Computed values

PBEsol on HSE06 geometries run on GaN (gallium mononitride), interstitial cobalt (Co_i), charge +1, spin 1, about C3v symmetry, nucleus: Ga with 4 N at 1.86 to 2.06 Å and 1 Co at 2.26 Å, 2.26 Å from the atom with the most spin, mean of 3 alike (remark: the isotropic part lacks core polarization) finished: isotropic ⁶⁹Ga hyperfine coupling a = -30.0 MHz, axial ⁶⁹Ga hyperfine coupling b (A∥ = a + 2b) = 1.01 MHz